First-principles data

Crystal & Space group & Case & Method & Result \\
\hline
trigonal Cd₂Hg₄S₃Se₃ & P3m1 & - & PET-MAD-S 1.6+D3(BJ) (machine-learned potential) & G_Hill 13.51 GPa; aggregate Young's modulus Y (VRH) 37.36 GPa; elastic constant C11 72.57 GPa; elastic constant C12 47.24 GPa; elastic constant C13 39.03 GPa; elastic constant C33 81.76 GPa \\
hexagonal Mg₃Y₃Au₂Cu & P6̄2m & +2.4% biaxial strain in the (11-20) plane & DFT-r2SCAN & out-of-plane strain ε⊥ for the (112̄0) orientation -2.588 % \\